Simulation summary

melt-quenched amorphous B2O3-Al2O3-SiO2-MgO (17.2 mol% SiO2, 16.4 mol% Al2O3 and 10.3 mol% MgO, balance B2O3) / DFT (r2SCAN) (remark: a learned potential made the glass) / static k value: 4.148